Simulation summary

MgCdHfGeO6 [R3] | SevenNet-0 (machine-learned potential) | volume: 11.4 Å³ per atom